Calculated properties

amorphous zirconium silicon yttrium oxide (Zr$_{0.63}$Si$_{0.29}$Y$_{0.08}$O$_{1.96}$) by r2SCAN+rVV10 (remark: a learned potential made the glass; this method failed its lab check; its conductivities tend to be low) -> k$_{AF}$ (T = 300 K) 0.858 W/mK, D$_{th}$ at 300 K 0.375 mm²/s